DFT results

| crystal | symmetry | case | theory | remark | result |
|---|---|---|---|---|---|
| CoSn2 | I4/mcm | - | TM | - | density of states within about 0.2 eV of the Fermi energy 0.453 states/eV per atom |
| IrTa2 | I4/mmm, No. 139 | - | hybrid DFT (HSE06) | - | density of states within about 0.2 eV of the Fermi energy 0.675 states/eV per atom; average Fermi velocity 6.321 10⁵ m/s |
| InMg2 | P-62m, No. 189 | - | DFT-PBEsol | doubtful | density of states within about 0.2 eV of the Fermi energy 0.343 states/eV per atom |
| ZnCuSi | F-43m | - | DFT-PBEsol | - | density of states within about 0.2 eV of the Fermi energy 0.297 states/eV per atom; average Fermi velocity 10.66 10⁵ m/s; Voigt–Reuss–Hill shear modulus 33.80 GPa; E_Hill 91.72 GPa; elastic stiffness constant C11 137.7 GPa; elastic stiffness constant C12 91.41 GPa |
| BaZn2SiGe | Imm2 | - | DFT-PBEsol | - | density of states within about 0.2 eV of the Fermi energy 0.254 states/eV per atom; Voigt–Reuss–Hill shear modulus 37.54 GPa; E_Hill 93.69 GPa; directionally averaged bare plasma frequency 3.768 eV; orientation-averaged ρλ product 24.83 10⁻¹⁶ Ω m²; Poisson's ratio (Hill) 0.248 |
| CdScY | I4mm, No. 107 | - | OFR2 | - | density of states within about 0.2 eV of the Fermi energy 1.638 states/eV per atom; average Fermi velocity 1.896 10⁵ m/s |
| Na2MoBr6 | R-3 | - | SOGGA | - | density of states within about 0.2 eV of the Fermi energy 0.614 states/eV per atom; spin polarization near the Fermi level 100 %; maximum spin magnetic moment on a single atom 1.693 μ_B |
| SnPb5Si2 | Amm2 | - | DFT (LDA) | - | density of states within about 0.2 eV of the Fermi energy 0.228 states/eV per atom |
| Cu3Ta | P-6m2, No. 187 | - | WC | - | density of states within about 0.2 eV of the Fermi energy 0.521 states/eV per atom; average Fermi velocity 5.449 10⁵ m/s |
| AgPt | Pm-3m, No. 221 | - | r²SCAN+SOC | - | density of states within about 0.2 eV of the Fermi energy 0.956 states/eV per atom |
| Lu2GaTe | R-3m | - | MS2 | - | density of states within about 0.2 eV of the Fermi energy 0.342 states/eV per atom; average Fermi velocity 6.209 10⁵ m/s |
| MgTiAu2Si2 | P-6m2 | - | hybrid DFT (HSE06) | - | density of states within about 0.2 eV of the Fermi energy 0.233 states/eV per atom; maximum spin magnetic moment on a single atom 0.057 μ_B |
| Ga2Zr2La | I4/mmm, No. 139 | - | HSEsol | - | density of states within about 0.2 eV of the Fermi energy 0.957 states/eV per atom |
| tetragonal YSi2 | - | -1.5% strain applied along the [100] axis | DFT (r2SCAN) | - | density of states within about 0.2 eV of the Fermi energy 0.384 states/eV per atom; energy relative to the unstrained structure 0.429 meV per atom; σ (uniaxial, tension positive) -0.493 GPa |
| InLi2 | I4/mmm, No. 139 | same cell size and shape as Mg2In | hybrid DFT (HSE06) | - | density of states within about 0.2 eV of the Fermi energy 0.263 states/eV per atom |
| Ge2SiC | Pmm2, No. 25 | - | hybrid DFT (HSE06) | - | density of states within about 0.2 eV of the Fermi energy 0.192 states/eV per atom; average Fermi velocity 9.883 10⁵ m/s |